crystal & space group & case & method & remark & result \\
\hline
the gas-phase reaction HfF2(OH)2 → HfF(OH)2 + F & - & - & a collision-limit estimate on ωB97M(2)//PBE0-D3(BJ) & not checked against measurements & log10 of the upper-bound first-order rate constant (s⁻¹) in the high-pressure limit at 200 °C -55.9; log10 of the upper-bound first-order rate constant (s⁻¹) in the high-pressure limit at 300 °C -43.3; log10 of the upper-bound first-order rate constant (s⁻¹) in the high-pressure limit at 400 °C -34.4 \\
rutile-phase TiO₂ containing 1 Ba in place of Ti and 2 F in place of O per 8 formula units & - & lowest arrangement found, stress-free, space group Imm2 & HSE06 on r2SCAN+rVV10 geometries & not checked against measurements; the rutile cell is partly reconstructed & computed energy band gap 4.1 eV \\
a shorted capacitor of polar (Pca21) HfO2 (001) between Ta(110) electrodes & - & 8 cation planes thick, bcc Ta strained to fit the film, abrupt single-domain model, polarization counted from cubic fluorite, at the interface that the polarization points away from & r2SCAN+rVV10 & not checked against measurements & interlayer spacing between the last cation layer of the film and the first electrode layer 2.90 Å; buckling of the first electrode layer 0.18 Å; areal Bader charge density of the nearer half of the electrode 4.86 e/nm²; average net Bader charge of the outermost O in the film -1.34 e; maximum height of the film's O atoms above its outermost cation plane 1.65 Å \\
gas-phase oxidative addition Ir(EtCp) + Si2H6 → Ir(EtCp)(SiH3)2 & - & - & ωB97X-D3(BJ) & - & ΔSr(T = 298 K, P = 1 bar) -182.1 J/(mol K); ΔZPE of reaction 8.9 kJ mol⁻¹ \\
gas-phase dissociative ionization e⁻ + AlH(OEt) → Al(OEt)⁺ + H + 2 e⁻ & - & - & CCSD(T)//ωB97X-D3(BJ) & not checked against measurements & thermochemical onset at 0 K 10.08 eV \\
Al3Sc & Pm-3m & Cl migration by the interstitial mechanism, under 1 bar each of HCl and H2, as if the solution stayed dilute and no compound formed & r2SCAN + harmonic transition-state theory & not checked against measurements & base-10 logarithm of the permeability in atoms per meter per second at 100 °C -47.6; base-10 logarithm of the permeability in atoms per meter per second at 400 °C -18.6; base-10 logarithm of the permeability in atoms per meter per second at 800 °C -5.0 \\
gas-phase reaction SiH3(OCH2CF3) → SiH2 + CF3CH2OH & - & - & ωB97M-V//PBE0-D3(BJ) & not checked against measurements & Δ‡H at 298 K (one step) 321.5 kJ mol⁻¹; one-step free-energy barrier, ΔG‡, at T = 298 K and p = 1 bar 321 kJ mol⁻¹; one-step free-energy barrier, ΔG‡, at T = 500 K and p = 1 bar 320 kJ mol⁻¹; one-step free-energy barrier, ΔG‡, at T = 700 K and p = 1 bar 319 kJ mol⁻¹ \\
a-In-Ga-O (cation ratio In:Ga = 1:1) & - & In atom (neighbours O at 2.08, 2.16, 2.21, 2.21, 2.26 and 2.32 Å; nearest metal Ga at 3.14 Å; 4.16 Å from the defect) at an O vacancy (charge +1; the missing O was bonded to 2 In and 1 Ga; nearest metals In at 2.1 Å, In at 2.3 Å, Ga at 3.3 Å, In at 3.4 Å and In at 3.6 Å) & r²SCAN & a learned potential made the glass; it may ionize in a larger cell; this form is never the stable one in HSE06 & s-projected atomic spin population (PAW sphere) 0.005 electrons; atomic p spin population (PAW sphere) 0.001 electrons; spin-up minus spin-down d occupation in the atom's PAW sphere 0.000 electrons \\
conversion of surface-bound TiCpCl3 and Al(CH₃)₂Cl into surface-bound TiCpCl2 and Al(CH₃)₂Cl₂ on aluminum-terminated Al₃Ti(110) & - & - & r2SCAN+rVV10//rev-vdW-DF2 & the same calculation in rev-vdW-DF2 missed its lab check; may include the slab's own magnetism; an adsorbate has partly split; only an estimate, as no saddle converged; the top lies below the separated reactants or products & reaction barrier referenced to the separately adsorbed reactants -0.22 eV \\
β-Si₃N₄(0001) (6.0 NH₂/nm², 6.0 NH/nm²) & - & C atom (in C2H11AlHfN3; bonded to 3 H and Al; C-Al 2.00 Å) of the adsorbed product of the step Hf-N-H* + AlMe3 → Hf-N-AlMe2* + CH4 (earlier: HfCl4 binds at N-H and loses Cl as HCl, then NH3 replaces the grafted group's Cl with NH2, releasing HCl (three times)), coverage 0.67 per nm² & r2SCAN ΔSCF on r2SCAN+rVV10 geometries & its lab check passed, but had no case like this; the product may have lower forms & C 1s binding energy (referenced to the vacuum level of the adsorbate-free surface, calibrated to one measured line) 287.06 eV \\
fluorine substituting for oxygen in amorphous indium gallium zinc oxide (In:Ga:Zn = 1:1:4) & - & at an O site originally bonded to Ga at 1.84 Å, Ga at 1.88 Å, Zn at 2.02 Å, Zn at 2.25 Å & DD-PBE0 & a learned potential made the glass; not checked against measurements; one site in one model; includes a lasting rearrangement of the glass & V_O filling energy per ½F₂ (charge 0 vacant, +1 occupied, εF at the CBM, negative if energy is released) -4.09 eV; V_O filling energy per ½F₂ (charge +2 vacant, +1 occupied, εF at the CBM, negative if energy is released) -5.10 eV \\
PtSi & Pnma, #62 & suspended 0.74 nm diameter [100]-oriented nanowire, 16 atoms per repeat, as Pt8Si8 & PBEsol on rescaled r2SCAN geometries & this method missed its lab check on elements' work functions; partly reconstructed from the ideal cut; counted from a Fermi level inside its gap & work function Φ 4.82 eV \\
m-phase HfO₂(001) on an amorphous SiO₂ layer & - & O atom (bonded to 1 Si at 1.61 Å and 2 Hf at 2.25 to 2.31 Å; 4.6 Å from the defect's centre; 0.2 Å into the monoclinic HfO2 from the interface) at an O vacancy with 2 La in place of 2 Hf beside it (charge -1; spin moment 1 μB; 0.9 Å into the monoclinic HfO2 from the interface) in a stack & r2SCAN ΔSCF on HSE06 geometries & atoms' shifts narrowly missed their lab check; one small model of the interface; the mean of any spin-split line; includes a wider rearrangement of the stack & O 1s chemical shift relative to the same atom in the absence of the defect -0.17 eV \\
RuAl (501) surface & Pm3̄m, #221 & unreconstructed, vicinal to Al-ended (100), lowest-energy edge termination in PBEsol at midway chemical potentials, whose least coordinated atom is Al with 6 neighbours, with 0.5 more Al atoms per period than the crystal and its terraces would have & RPBE on rescaled PBEsol geometries & not checked against measurements & vacuum work function 3.5 eV \\
gaseous MoCl4(OH)⁺ & - & singlet, cation of: tetrachloro(hydroxo)molybdenum & ωB97X-D3(BJ) & - & stockholder (Hirshfeld) charge on Mo 0.86 e; least positive Hirshfeld partial charge among the chlorine atoms -0.04 e; most positive stockholder (Hirshfeld) charge of any Cl atom 0.07 e; net Hirshfeld charge of the hydroxide ligand 0.04 e \\
Ge & Fd3̄m, #227 & In substituting for Ge at the (111) coherent twin boundary, charge 0, with its carrier, as in a heavily doped crystal & HSE06 on r2SCAN geometries (VASP) & not checked against measurements; the cell has little or no gap & E_seg at the site nearest the fault plane, negative for binding -0.045 eV \\
polar o-HfO₂ with 3.12% of the cations replaced by Ca and 1.56% of the O sites left vacant as compensation & - & clamped to the polar phase's (111) plane at -2% biaxial strain, in its own lowest orientation, one quasi-random Hf31CaO63 cell & r2SCAN+rVV10 & - & ECN of Ca 5.9; average first-shell bond length of Ca 2.275 Å; ECN of Hf 6.7; average first-shell bond length of Hf 2.115 Å; ECN of O 3.4; average first-shell bond length of O 2.116 Å \\
the gas-phase reaction [Ca(acac)2]2 → 2 Ca(acac)2 & - & acac: acetylacetonato & a collision-limit estimate on ωB97M(2)//PBE0-D3(BJ) & not checked against measurements & log10 of the upper-bound first-order rate constant (s⁻¹) in the high-pressure limit at 200 °C -0.4; log10 of the upper-bound first-order rate constant (s⁻¹) in the high-pressure limit at 300 °C 3.0; log10 of the upper-bound first-order rate constant (s⁻¹) in the high-pressure limit at 400 °C 5.4 \\
bare molybdenum(110) & - & reaction HfCpCl3 → C5H4Cl3Hf* + H* (by C-H scission; HfCpCl3 = trichloro(cyclopentadienyl)hafnium), 1.12 nm² cell & r2SCAN+rVV10 & other bonds change too & C–H separation at the saddle point for the bond that breaks 1.50 Å; lower bound on the imaginary frequency of the transition state 1029 cm-1 \\
gas-phase reaction Hf(OtBu)4 → Hf(OtBu)3 + OtBu & - & - & a collision-limit estimate on ωB97M-V//PBE0-D3(BJ) & not checked against measurements & log10 of the upper-bound first-order rate constant (s⁻¹) in the high-pressure limit at 200 °C -35.8; log10 of the upper-bound first-order rate constant (s⁻¹) in the high-pressure limit at 300 °C -26.1; log10 of the upper-bound first-order rate constant (s⁻¹) in the high-pressure limit at 400 °C -19.2 \\
unsupported 7-cation-layer (011) slab cleaved from ferroelectric o-Hf₀.₅Zr₀.₅O₂ (Pca21) & - & polar axis c, Hf and Zr in alternate planes, bare & r2SCAN+rVV10 & not checked against measurements & energy of the parent bulk crystal relative to the bulk monoclinic (P21/c) phase 38.7 meV per cation \\
dissociative electron capture by gaseous GeH₂I to give GeH₂ + I⁻ & - & - & PBE0-D3(BJ)//ωB97X-D3(BJ) & not checked against measurements & thermochemical onset at 0 K -0.96 eV \\
OH-terminated amorphous TiO₂ (4.1 OH nm⁻²) & - & reaction O-H* + HfCl4 → O-HfCl3* + HCl at a full inhibitor layer of trimethoxy(propyl)silane (bound by Si(nPr)(OMe)3 + H* → SiC5H13O2* + CH4O; 2.0 per nm²), less one molecule per cell,, 1.46 nm² cell & ωB97M-V//r2SCAN+rVV10 & not checked against measurements; one patch of a glass that a learned potential made & energy of the adsorbed products relative to the separated reactants -1.38 eV; ΔE, separated reactants → separated products -0.81 eV \\
Si(100) (2×1) reconstructed surface with every dimer atom capped by one H & - & reaction Si-H* + Ru(cymene)(chd) → Si-Ru(chd)(cymene·H)* (Ru(cymene)(chd) = (1,3-cyclohexadiene)(p-cymene)ruthenium), 1.18 nm² cell & ωB97M-V//r2SCAN+rVV10 & r2SCAN+rVV10 missed its lab check on barriers; a higher saddle may lie on the way; a lower path may exist & ΔETS (vs. separated reactants) 0.59 eV \\